FePdPt2 (P4/mmm); EAM (force field) (remark: not the ground state); stiffness matrix element C44: 100.4 GPa; Hill-averaged Poisson ratio: 0.370; isotropic aggregate VP: 4.657 km/s; isotropic aggregate VS: 2.114 km/s; Debye characteristic temperature from elastic data: 295.3 K